Simulation summary

O vacancy with added N near the amorphous SiO2/amorphous InGaZnO4 interface (model 2), a-SiO2 side of interface 2, d = 1.8 Å / HISS (remark: one site in one model; not checked against measurements) / nitrogen binding energy (positive when bound, relative to the free atom) for a charge-conserving reaction at q = +2 0.94 eV / nitrogen binding energy (positive when bound, relative to the free atom) for a charge-conserving reaction at q = +1 3.39 eV / nitrogen binding energy (positive when bound, relative to the free atom) for a charge-conserving reaction at q = 0 4.40 eV / binding energy of N relative to a free N atom (positive if bound), Fermi level at the VBM of amorphous InGaZnO4 1.97 eV / binding energy of N relative to a free N atom (positive if bound), Fermi level at midgap of amorphous InGaZnO4 1.21 eV / energy released on binding a free N atom, with the Fermi level at the conduction-band minimum of amorphous InGaZnO4 5.14 eV
an O vacancy with added N near the interface of amorphous Al2O3 on amorphous InGaZnO4, 1.2 Å into the amorphous Al2O3 from interface 1 / DFT-r2SCAN (remark: one site in one model; includes a wider rearrangement of the stack; a lower structure may be missing; not checked against measurements) / nitrogen binding energy (positive when bound, relative to the free atom) for a charge-conserving reaction at q = +2 1.73 eV / binding energy of N relative to a free N atom (positive if bound), Fermi level at midgap of amorphous InGaZnO4 1.73 eV / energy released on binding a free N atom, with the Fermi level at the conduction-band minimum of amorphous InGaZnO4 3.09 eV
missing O atom with N added, near the boundary of amorphous HfO2 on amorphous InGa3Zn2O8, a-InGa3Zn2O8 side of interface 1, d = 6.3 Å / HISS (remark: one site in one model; not checked against measurements) / nitrogen binding energy (positive when bound, relative to the free atom) for a charge-conserving reaction at q = +1 4.28 eV / nitrogen binding energy (positive when bound, relative to the free atom) for a charge-conserving reaction at q = 0 3.96 eV / energy released on binding a free N atom, with the Fermi level at the conduction-band minimum of amorphous InGa3Zn2O8 5.45 eV
missing O atom with N added, near the boundary of amorphous Al2O3 on amorphous InGaZn4O7, a-InGaZn4O7 side of interface 1, d = 6.4 Å / DFT-r2SCAN (remark: one site in one model; a lower structure may be missing; includes a wider rearrangement of the stack; not checked against measurements) / nitrogen binding energy (positive when bound, relative to the free atom) for a charge-conserving reaction at q = +2 2.54 eV / binding energy of N relative to a free N atom (positive if bound), Fermi level at the VBM of amorphous InGaZn4O7 2.96 eV
missing O atom with N added, near the boundary of amorphous HfO2 on amorphous InGaZn4O7, a-InGaZn4O7 side of interface 1, d = 6.7 Å / HISS (remark: one site in one model; not checked against measurements) / nitrogen binding energy (positive when bound, relative to the free atom) for a charge-conserving reaction at q = 0 4.03 eV
an O vacancy with added N near the interface of SiO2 on Si0.5Ge0.5(001) strained to Si, 0.3 Å into the Si0.5Ge0.5 from interface 1 / HISS (remark: one site in one model; not checked against measurements) / nitrogen binding energy (positive when bound, relative to the free atom) for a charge-conserving reaction at q = 0 5.56 eV / binding energy relative to an isolated N atom (positive if bound) with the Fermi level at the valence band maximum of Si0.5Ge0.5 5.56 eV / BE w.r.t. free N atom (positive = bound, midgap E_F in Si0.5Ge0.5) 6.04 eV / N removal energy referenced to the free atom at E_F = E_v + E_g of Si0.5Ge0.5 (positive if bound) 6.53 eV
an O vacancy with added N near the interface of amorphous Al2O3 on bixbyite In2O3(001), 1.9 Å into the amorphous Al2O3 from interface 1 / DFT-r2SCAN (remark: one site in one model; not checked against measurements) / nitrogen binding energy (positive when bound, relative to the free atom) for a charge-conserving reaction at q = 0 5.87 eV
near-interfacial V_O (N added) in HfO2/Si(001), 0.3 Å into the amorphous HfO2 from interface 1, the upper (001) face of Si against HfO2 / HISS (remark: one site in one model; the defect moves or rebonds away from this site; a nearby site is lower; includes a wider rearrangement of the stack; not checked against measurements) / binding energy relative to an isolated N atom with the Fermi level at the Si valence band maximum (positive = bound) 7.47 eV / E_bind (isolated N atom reference, E_F = E_V + E_g/2 of Si, > 0 if bound) 6.77 eV